HgZn4S5 (R3m), +1% uniaxial strain along [1-100], other dimensions held by revPBE => calculated minimum direct band gap 1.207 eV